Simulation summary

α-quartz SiO2(0001) with 9.7 geminal silanols per nm², C atom (in C8H26N4Sn; bonded to 3 H and N; one of 8 alike) of reacted Sn(NMe2)4 (turned into C8H26N4Sn (with H2 from the slab, on O)), coverage 0.70 per nm² by PBEsol ΔSCF on r²SCAN+rVV10 geometries (remark: its lab check passed, but had no case like this; other products may be lower) => C 1s binding energy (referenced to the vacuum level of the adsorbate-free surface, calibrated to one measured line) 291.52 eV
surface-hydroxylated m-HfO$_2$($\bar{1}$11) (2.3 OH_t and 2.3 OH_br per nm²), C atom (bonded to 3 H and Si; one of 3 alike) of intact adsorbed SiMe3(OMe), θ = 0.76 nm⁻² by PBEsol ΔSCF on r²SCAN+rVV10 geometries (remark: its lab check passed, but had no case like this; at best metastable, as a reacted form is lower) => C 1s binding energy (referenced to the vacuum level of the adsorbate-free surface, calibrated to one measured line) 289.87 eV